DFT results

1. wurtzite MgO (P63mc): DFT-PBEsol ρ_calc 2.828 g/cc, mean NN distance 1.974 Å, a-axis length 3.301 Å, c lattice constant 5.015 Å, average distance from the Mg site to its 4 nearest neighbors 1.979 Å; vs experiment: MgO (periclase, Fm-3m): density 3.6 g/cm³ (298 K)